DFT results

## Sc2InAlN4 in Cmmm
GW (G₀W₀@PBE) results
theoretical bandgap: 1.79 eV

## La2FeCoO6 in P-1, uniaxial [100] strain of +1.5%
DFT-PBEsol results
cell volume per atom: 11.2 Å³ per atom

## LaScIn6 in P4/mmm, +1.2% biaxial strain in the (001) plane
DFT-PBEsol results
average in-plane stress (σxx + σyy)/2 (tensile > 0): 1.357 GPa

## PbAl2TiO6 in R32
DFT-PBEsol results
remark: doubtful: it includes the strain energy of another functional's geometry
heat of formation: -2.51 eV per atom